Computed values

bare (110)-oriented tungsten surface, surface W atom (bonded to 10 W, and to C of the adsorbate; 0.1 Å above the adsorbate-free surface's top heavy atom; one of 2 alike) beside intact adsorbed hexafluorobutadiene, adsorption density 0.88 nm⁻²; r2SCAN ΔSCF on r2SCAN+rVV10 geometries (remark: its lab check passed, but had no case like this; at best metastable, as a reacted form is lower); W 4f7/2 core-level binding energy relative to EF (calibrated against one experimental peak): 31.02 eV; W 4f7/2 BE shift from the substrate signal: -0.37 eV; W 4f7/2 BE shift from the substrate line (initial-state part only): -0.27 eV; W 4f7/2 final-state shift vs. the substrate line: -0.10 eV
metal-insulator-metal structure with W(110) electrodes and an amorphous Al2O3 dielectric, W atom (bonded to 2 Al at 2.56 to 2.61 Å and 10 W at 2.64 to 3.25 Å; in the electrode's outer plane) in a stack; PBEsol ΔSCF on r2SCAN geometries (remark: atoms' shifts narrowly missed their lab check; one small model of the interface; the stack has a lower, rebuilt form); Fermi-level-referenced W 4f7/2 binding energy (calibrated with one measured line): 30.53 eV; W 4f chemical shift from the mean binding energy in the electrode interior: -0.61 eV; initial-state W 4f CLS (vs. electrode interior average): -0.55 eV; core-hole screening contribution to the W 4f binding energy shift from the average line position inside the electrode: -0.06 eV